Pb5STe2Se2 (space group #44)
functional: BLYP
heat of formation: -0.58 eV/atom

Ta2Mo2C3 (space group C2/m)
functional: hybrid DFT (HSE06)
remark: doubtful: it includes the strain energy of another functional's geometry
heat of formation: -0.46 eV/atom